Simulation summary

When Cs3PaS8 [I-42m] is calculated with r²SCAN+rVV10, the formation energy is -1.24 eV/atom.

When Au2Mg2Pd3 [C2/m] is calculated with r²SCAN, the mean interband ε2 from 800 to 2500 nm is 26.

When ClHgI2 [P1] is calculated with r²SCAN+rVV10, the volume is 35.9 Å³/atom.

When calcium nitride (Ca3N2) [R-3c] is calculated with r²SCAN shifted to the HSE06 gap, the refractive index at long wavelengths is 2.39, the electronic permittivity is 5.71, the refractive index at 589 nm is 2.71, the birefringence at long wavelengths is 0.211, the birefringence at 589 nm is 0.480 and the onset of direct absorption at 1 per μm is 1.85 eV.

We ran r²SCAN on S3Sc4Se [P63/mmc] and found that its colour CIELAB (L*) is 84, its colour CIELAB (a*) is -4, its colour CIELAB (b*) is 48 and its colour CIELAB (C*) is 48.

When C24H16Cd2N18 [P-1] is calculated with r²SCAN, the r2SCAN gap without the coupling is 1.90 eV.

When HfCo5 [P6/mmm] is calculated with r²SCAN, the width of hyperbolic range is 0.00 eV and the mean interband ε2 from 800 to 2500 nm is 53.

We ran r²SCAN on Nb4CoRu5 [C2/m] and found that its formation energy is -0.25 eV/atom.